First-principles data

W2MoN3 [Amm2]; MACE-MPA-0 (machine-learned potential); volume per atom: 9.8 Å³/atom